monolayer MoSe2 with an adsorbed Mn_3 cluster, lowest heaped or upright form
functional: r2SCAN+rVV10
closest Mn···Mn contact within the cluster: 2.61 angstrom
closest contact with a surface Se atom: 2.41 angstrom
sum of the Bader charges of the cluster atoms: 1.25 e
net Hirshfeld spin moment of the cluster: 3.7 μ_B
cluster/support interaction energy with the isolated cluster kept at its adsorbed geometry (positive for attraction): 2.43 eV